the reaction AlH(CH3)* → Al(CH3)* + H* on Al-terminated θ-CuAl2(001); r2SCAN+rVV10//rev-vdW-DF2 (remark: the same calculation in rev-vdW-DF2 missed its lab check; the surface itself rearranges); activation barrier from the adsorbed reactant 0.60 eV
amorphous mixed oxide of indium, gallium and zinc in the atomic proportions 5:1:3, O atom (bonded to 3 In and 1 Zn; 3.53 Å from the defect) at an O vacancy (charge +2; the missing O was bonded to 2 In and 1 Zn; nearest metals Zn at 2.2 Å, In at 2.3 Å, In at 2.7 Å, Zn at 3.2 Å and In at 3.3 Å); DFT-r2SCAN (remark: such values missed their lab check; a learned potential made the glass); quadrupole coupling C_Q of ¹⁷O -1.23 MHz; field-gradient asymmetry η 0.79
GaN, nearest-neighbor F_N–F_N pair, lowest formation energy configuration for each q; DFT-r2SCAN (remark: not checked against measurements); lowest principal value of the elastic dipole (positive if it expands the crystal) (charge +2, Fermi level at the valence band top) 6.6 eV; middle principal value of the elastic dipole (positive if it expands the crystal) (charge +2, Fermi level at the valence band top) 12.4 eV; highest principal value of the elastic dipole (positive if it expands the crystal) (charge +2, Fermi level at the valence band top) 23.6 eV
zinc-blende Ge₀.₅Si₀.₅, Mg_Ge, ordered host lattice, charge-neutral defect with 2 unpaired electron spins, N_defect = 1 x 10^20 cm^-3; PBEsol (partly with r2SCAN force constants) + T-matrix and Boltzmann transport (remark: the same calculation in r2SCAN missed its lab check; leaves out scattering by the defect's spin or reorientation; the change in the bonds probably reaches beyond the atoms calculated; rough, as its electronic state depends on the k-points; the real, disordered material conducts heat much less well); mean phonon-defect scattering rate from the force-constant change alone (0.5 THz) 0.086 ns⁻¹; mean phonon-defect scattering rate from the force-constant change alone (1 THz) 1.6 ns⁻¹; mean phonon-defect scattering rate from the force-constant change alone (1.5 THz) 18 ns⁻¹; mean phonon-defect scattering rate from the force-constant change alone (2 THz) 150 ns⁻¹; mean phonon-defect scattering rate from the force-constant change alone (3 THz) 86 ns⁻¹; mean phonon-defect scattering rate from the force-constant change alone (4 THz) 80 ns⁻¹
clean Mo(110) surface, band of the in-plane vibration of H bonded to three Mo (mixed with the up-and-down vibration of H bonded to three Mo; 2 modes per cell) at the reacting site after the step EtSH → SEt* + H* (EtSH dissociates at a bond to H), cell area 1.1 nm²; r2SCAN+rVV10 (remark: such values missed their lab check in r2SCAN+rVV10; the product may have lower forms); harmonic wavenumber (intensity-weighted mean) 754 cm-1; harmonic wavenumber with D in place of H 534 cm-1
h-BN, Cr_B; DFT-HSE06 (remark: this method missed its lab check); highest stable charge 1 e; lowest stable charge -1 e
otherwise clean Si(001)-2×1, reaction BH2* → BH* + H* (decomposition of an adsorbed fragment; the group's H moves to a surface Si atom that is three or more bonds from its site, and its B atom bonds to a surface Si atom that is two bonds from its site) at neighbouring atoms of two dimers in one row (Si-BH2 and Si-H), 2.36 nm² cell; rev-vdW-DF2//r2SCAN+rVV10 (remark: not checked against measurements; a state with two lone dangling bonds may have a lower, spin-polarized form; the reference surface isn't in its lowest form; the surface rearranged as it relaxed); reaction energy -0.61 eV
rhombohedral Li₅Sn₂ (R3̄m, #166), r2SCAN-relaxed structure; DFT-HSE06; ballistic conductance per area (across the (0001) plane) 0.282 ×10¹⁵ S/m²; ballistic conductance per area (across the (10-10) plane) 0.313 ×10¹⁵ S/m²; ballistic conductance per area (across the (11-20) plane) 0.306 ×10¹⁵ S/m²; ballistic conductance per area (across the (10-11) plane) 0.313 ×10¹⁵ S/m²
the gas-phase dissociative ionization e⁻ + Hf(EtCp)(NMe2) → Hf(EtCp) + NMe2⁺ + 2 e⁻; B2GP-PLYP-D3(BJ)//ωB97X-D3(BJ) (remark: not checked against measurements; spin-contaminated; a ground state's spin is unsure; the ion is taken intact, though it has a lower isomer); thermochemical threshold energy at 0 K 12.79 eV
splitting of the germanium model compound GeH₂(GeH₃)-GeH₃ at the Ge-Ge bond by the NH₂O⁻ anion in water, direct reaction in 1 M etchant without forming an adduct, 3 extra explicit solvent waters; LC-ωPBE-D3(BJ)/SMD//B3LYP-D4 (remark: this method missed its lab check); Gibbs energy of the reactant complex relative to the separated reactants (25 °C) 16.0 kJ/mol; Gibbs energy of the intermediate relative to the separated reactants (with the bond broken and a new group on the center, 25 °C) 90.0 kJ/mol; Gibbs energy of the second transition state relative to the separated reactants (H transfer, 25 °C) 127.8 kJ/mol; Gibbs energy of the product complex relative to the separated reactants (25 °C) 39.5 kJ/mol
rutile TiO2 with 1 Mg for Ti and 1 O vacancy in 8 formula units, lowest arrangement found, (001) film at +2% biaxial strain, space group Cm, the ideal rutile cell's axes a ≤ b; r2SCAN+rVV10 (remark: not checked against measurements; functionals disagree on whether it's polar; undoped rutile TiO2 comes out much too soft; includes local shifts around the defects); mean polar displacement of Ti along a 0.009 Å; mean polar displacement of Ti along b 0.009 Å; mean polar displacement of Ti along c 0.080 Å
co-substituted orthorhombic HfO₂ (space group Pbcn, No. 60) with 3.12% Nb occupancy of the cation sites and 1.56% N occupancy of the anion sites, 0 GPa, Hf₃₁NbO₆₃N quasirandom supercell, single configuration; r2SCAN+rVV10; effective coordination number of N 2.3; mean bond length of N 1.965 Å
amorphous SiO₂ with a surface OH density of 4.1 nm⁻², Cl atom (in Cl4HOSi2; bonded to Si; one of 4 alike) of the adsorbed product of the step O-Si(SiCl3)Cl2* + H2O → O-Si(SiCl3)Cl(OH)* + HCl (earlier: Si2Cl6 binds at O-H and loses Cl as HCl; SiCl3 = trichlorosilyl), θ = 0.69 nm⁻²; PBEsol ΔSCF on r2SCAN+rVV10 geometries (remark: its lab check passed, but had no case like this; one small patch, and a learned potential made the glass; the surface is metastable, as it has a lower form; the product may have lower forms); core-level Cl 2p3/2 binding energy (from the vacuum level of the adsorbate-free surface, calibrated to one measured line) 205.69 eV
an adlayer of (CH3)3CN on Si-terminated Mo3Si(110), 2.03 nm² cell; r2SCAN+rVV10//rev-vdW-DF2 (remark: not checked against measurements); mean formation energy per adsorbate (3.4 per nm², against CH4(g), NH3(g) and H2(g)) 2.56 eV; mean formation energy per adsorbate (3.9 per nm², against CH4(g), NH3(g) and H2(g)) 2.80 eV
Gd-doped polar orthorhombic Hf₀.₅Zr₀.₅O₂ (Pca2₁) with Gd on 6.25% of cation sites and charge-compensating vacancies on 1.56% of O sites, coherently strained (001) film, -2% biaxial, disorder represented by one Hf₁₅Zr₁₅Gd₂O₆₃ quasirandom cell, single ferroelectric domain, 1-axis long, 3-axis parallel to the fluorite-referenced polarization; r2SCAN+rVV10 (remark: not checked against measurements); piezoelectric constant d33,f of a clamped film (along its normal) -2.69 pm/V
amorphous form of InGaZnO₄, O atom (bonded to 1 In and 2 Zn; to 1 In and 3 Zn without the defect; 3.75 Å from the defect) at an O vacancy holding one H (charge +1; as H on metal; the missing O was bonded to 1 Ga and 2 Zn; nearest metals Zn at 1.9 Å, Zn at 2.1 Å, Ga at 2.1 Å, Zn at 2.8 Å and In at 3.3 Å); DFT-r2SCAN (remark: such values missed their lab check; a learned potential made the glass; includes a lasting rearrangement of the glass); quadrupole coupling C_Q of ¹⁷O 4.61 MHz; field-gradient asymmetry η 0.32
amorphous mixed oxide of indium, gallium and zinc in the atomic proportions 2:1:2, O atom (bonded to 2 In and 2 Zn at 2.00 to 2.23 Å), quenched sample no. 4, free of defects; LAK on r2SCAN geometries (remark: such values missed their lab check; a learned potential made the glass); quadrupole coupling C_Q of ¹⁷O 4.15 MHz
gaseous ZnEt(NiPr2), name: (diisopropylamido)(ethyl)zinc; binary-encounter-Bethe (BEB) theory on Hartree-Fock orbitals with an ωB97M-V threshold (remark: not checked against measurements); electron-impact ionization rate coefficient (Maxwellian electrons, kT = 2 eV) 9e-16 m³/s; electron-impact ionization rate coefficient (Maxwellian electrons, kT = 3 eV) 5.7e-15 m³/s; electron-impact ionization rate coefficient (Maxwellian electrons, kT = 5 eV) 3.4e-14 m³/s; electron-impact ionization rate coefficient (Maxwellian electrons, kT = 10 eV) 1.8e-13 m³/s
regular germanium-germanium bond close to the Ge(001)/nitrided GeO₂ interface, 1.1 Å into the Ge from interface 2, total charge +1, reaction: Ge-H-Ge → Ge-Ge + H on a nearby anion; HISS + transition-state theory with a kT/h prefactor (remark: one path at one site in one model; the products have a lower arrangement; not checked against measurements); log10 of the zero-point-corrected reverse rate per second (at 125 °C) -19.8; log10 of the zero-point-corrected reverse rate per second (at 400 °C) -6.2
surface step RhF* + H* → Rh* + HF* on RhAl(110) terminated by both Al and Rh; RPBE//rev-vdW-DF2 (remark: this method puts whole depositions too far uphill); reaction energy (each species adsorbed separately) 0.36 eV
polar orthorhombic HfO₂ (Pca2₁, #29), nearest-neighbor V_O–V_O pair, charge -1, spin 1/2, on the O site with 4 Hf at a mean 2.18 Å and the O site with 4 Hf at a mean 2.18 Å, about C1 symmetry, nucleus: Hf with 5 O at 2.04 to 2.26 Å, 3.26 Å from the atom with the most spin; DFT-HSE06 (remark: this charge is never the stable one; the electron may be partly the host's own); net spin on the atom (in its Voronoi cell) 0.105 electrons; net s spin on the atom (in its PAW sphere) 0.002 electrons; net p spin on the atom (in its PAW sphere) 0.003 electrons; net d spin on the atom (in its PAW sphere) 0.044 electrons
isolated neutral Ru–Pb diatomic system, lowest electronic state found, head-on collision, vs. center-of-mass energy; scalar-relativistic Hartree-Fock (remark: not checked against measurements; lacks spin-orbit coupling, which matters here); distance of closest approach (at 1 eV) 2.289 Å; distance of closest approach (at 3 eV) 2.106 Å; distance of closest approach (at 10 eV) 1.845 Å; distance of closest approach (at 30 eV) 1.582 Å; distance of closest approach (at 100 eV) 1.273 Å; distance of closest approach (at 300 eV) 1.004 Å
the gas-phase reaction CH3CH2NHCH3 → CH3NHCH2 + CH3; ωB97M-V//PBE0-D3(BJ); reaction enthalpy at 298 K 341.2 kJ/mol
a-Si₃N₄ slab terminated by NH₂ (4.3 nm⁻²) and NH (4.3 nm⁻²), reaction [CH3O3S]* + Ru(EtCp)2 → EtCp* + [CH3O3S]Ru(EtCp) (Ru(EtCp)2 = bis(ethylcyclopentadienyl)ruthenium) at a full inhibitor layer of methanesulfonic acid (bound by MeSO3H + NH2* → CH3SO3* + NH3; 3.4 per nm²), supercell area 1.16 nm², p_gas = 10 Pa; transition-state theory on ωB97M-V//r2SCAN+rVV10 (remark: not checked against measurements; from a constrained structure, not a true saddle; its edge-sharing tetrahedra may be unusually reactive; one patch of a glass that a learned potential made; the final products' energy is unknown; the slab has a lower form; with estimated vibrations); log10 of the net rate per site in s⁻¹, ignoring competing reactions (150 °C) -61.7; log10 of the net rate per site in s⁻¹, ignoring competing reactions (250 °C) -50.2; log10 of the net rate per site in s⁻¹, ignoring competing reactions (350 °C) -42.3